Computed values

| Formula | Space group | Case | Method | Remark | Result | experimental value |
|---|---|---|---|---|---|---|
| TiC | P63/mmc | (10-10) surface | DFT-r2SCAN | - | surface energy 2.26 J/m2 | TiC (Fm-3m): mean surface energy = 1.19 J/m² (polycrystal) |
| Ni5O2(OH)4F2 | P2/m | - | r²SCAN+U | - | calculated band gap 3.09 eV | - |
| MgSc2SnO6(2-1-16) slab | R-3 | - | DFT-r2SCAN | - | surface energy 1.14 J/m2 | - |
| NaTlBi2Ti2O8 | P21 | - | DFT-HSE06 | - | calculated least direct gap 3.23 eV | - |
| Tl2HfO3 | Cmcm | - | r²SCAN+rVV10 | - | net moment 0.00 μB/atom | - |
| Sm4(HO2)(SeO4)4(OH)3·4H2O | P1 | - | DFT-HSE06 | 4f levels left out | calculated least direct gap 4.65 eV; calculated band gap with spin-orbit coupling 4.57 eV | - |
| LiMoO2 | Pmmn | - | r²SCAN+U | - | largest atomic moment 1.66 μB; magnetisation 0.00 T; lead of parallel spins over the best other order -161.4 meV per magnetic atom | - |
| VMo7 | P4/mmm | (112) surface | DFT-r2SCAN | - | work function 4.54 eV | - |
| Hg2CdZn2Be3Te8 | P-4 | - | r²SCAN+rVV10 | - | energy of formation -0.40 eV/atom | - |
| La2Ir2O7 | Fd-3m | species: H2 La2O3 | DFT-r2SCAN | - | energy given off on taking up H2 2.04 eV per molecule; mass that the first step takes up as H2 0.20 %; energy given off on taking up solid La2O3 0.35 eV per formula unit of La₂O₃; mass that the first step takes up as La2O3 51.4 % | - |
| Mn3Ir5 | Cmmm | - | DFT-r2SCAN | - | density 16.97 g/cm³; energy above competing phases 37 meV/atom; cohesive energy 5.99 eV/atom; states at Fermi level 0.77 per eV per atom | - |
| Dy5Lu3Ir2In2 | F-43m | - | DFT-r2SCAN | - | volume 25.6 Å³/atom | - |
| Ba4Sb2O9 | P63/m | - | DFT-r2SCAN | - | energy of formation -2.48 eV/atom | - |
| RaMo6O12 | P1 | - | DFT-HSE06 | - | volume 12.1 Å³/atom | - |
| CaY2ThTe6 | P-31m | - | r²SCAN+rVV10 | - | volume 36.1 Å³/atom | - |
| CaHf8Sn7S24 | Pm | - | r²SCAN+rVV10 | - | net moment 0.00 μB/atom | - |
| Zr4Ru7Si2Sb2 | Cmm2 | - | DFT-PBEsol | - | volume 16.2 Å³/atom | - |
| Mg4ZnO5 | C2/m | - | DFT-HSE06 | - | calculated band gap 5.54 eV | - |
| LaNiSn2 | Cmcm | (111) surface, no spin | DFT-r2SCAN | - | surface energy 0.98 J/m2 | - |
| LiAgGa2O4 | P-3m1 | - | DFT-r2SCAN | - | density 6.38 g/cm³; energy above competing phases 21 meV/atom; cohesive energy 4.48 eV/atom | - |
| HgCdNb2O7 | Ima2 | - | DFT-HSE06 | - | calculated least direct gap 3.42 eV | - |
| Zr5Pt2In4(111) slab | Pnnm | - | DFT-r2SCAN | - | surface energy 1.51 J/m2 | - |
| Li3Cd28VSe32 | R3 | - | r²SCAN+rVV10 | - | calculated band gap 0.73 eV | - |
| CuSb2Te | R-3m | - | r²SCAN+D4 | - | density 6.45 g/cm³; states at Fermi level 0.427 per eV per atom | - |